Simulation summary

Sc6Ga2O (Fm-3m) | DFT-r2SCAN | bulk modulus 86 GPa
orthorhombic Cu2 Ge1 S1 Se2 (Imm2) | r²SCAN+rVV10 | elongation of the equilibrium shape 1.098 | flatness of the equilibrium shape 1.09 | share of the equilibrium shape on its main form of face 48 % | mean surface energy of the equilibrium shape 0.48 J/m² | formation energy of a 5 nm particle -0.224 eV per atom | sphericity of the equilibrium shape 0.88